## AgScSeS in R3m
r²SCAN results
formation energy per atom: -1.34 eV/atom

## SbP5 in Cm
HSE06+D3(BJ) results
remark: doubtful: it includes the strain energy of another functional's geometry
formation energy per atom: 0.12 eV/atom

## PtCu2Al3 in P-3m1
LDA results
formation energy per atom: -0.48 eV/atom

## MgSn4Te5 in I4/m
LDA results
remark: doubtful: it includes the strain energy of another functional's geometry
formation energy per atom: -0.36 eV/atom

## CuIn4GaO8 in F-43m
BEEF-vdW results
remark: doubtful: it includes the strain energy of another functional's geometry
formation energy per atom: -1.40 eV/atom

## SnPtS3Se in Pm
r²SCAN results
remark: doubtful: it includes the strain energy of another functional's geometry
formation energy per atom: -0.50 eV/atom

## Li2PbNb2O7 in I4/mmm
LDA results
remark: doubtful: it includes the strain energy of another functional's geometry
formation energy per atom: -2.64 eV/atom

## V2SiGe in Pmc21
PET-OMat-S (machine-learned potential) results
formation energy per atom: -0.24 eV/atom